DFT results

K2SeS4 (space group P2_12_12_1) | HSE06+D3 | ΔHf: -0.68 eV atom⁻¹